Simulation summary

formula & symmetry & case & functional & remark & result \\
\hline
zinc-blende BP & F-43m & Mo on B's site, charge -1 & DFT-HSE06 & from a small supercell, whose images affect the defect strongly & on-site force constant of Mo (in any direction) 29.6 eV/Å² \\
3C-SiC & - & Mo substituting for C, defect charge +2, Mo relaxes away from the ideal site & DFT-HSE06 & from a small supercell, whose images affect the defect strongly & on-site force constant of Mo (softest direction) 17.8 eV/Å²; on-site force constant of Mo (intermediate direction) 32.2 eV/Å²; on-site force constant of Mo (stiffest direction) 32.2 eV/Å² \\
AlN & - & Mo substituting for Al, charge state +1, 2 unpaired electrons & DFT-HSE06 & - & on-site force constant of Mo (softest direction) 15.9 eV/Å²; on-site force constant of Mo (intermediate direction) 30.3 eV/Å²; on-site force constant of Mo (stiffest direction) 30.3 eV/Å² \\
c-In$_{2}$O$_{3}$ & - & Mo substituting for In, In position of site symmetry C2, defect charge +3 & DFT-PBEsol & - & on-site force constant of Mo (softest direction) 30.8 eV/Å²; on-site force constant of Mo (intermediate direction) 35.7 eV/Å²; on-site force constant of Mo (stiffest direction) 43.0 eV/Å² \\
wurtzite GaN & P63mc & Mo on Ga's site, charge +1, 2 unpaired electrons & DFT-HSE06 & from a small supercell, whose images affect the defect strongly & on-site force constant of Mo (softest direction) 18.9 eV/Å²; on-site force constant of Mo (intermediate direction) 24.2 eV/Å²; on-site force constant of Mo (stiffest direction) 24.2 eV/Å² \\
GaAs & - & Mo substituting for Ga, in the q = -1 charge state & DFT-r2SCAN & - & on-site force constant of Mo (in any direction) 18.1 eV/Å² \\
B3 AlP & - & Mo substituting for Al, charge state +1, 2 unpaired electrons & DFT-r2SCAN & - & on-site force constant of Mo (in any direction) 16.0 eV/Å² \\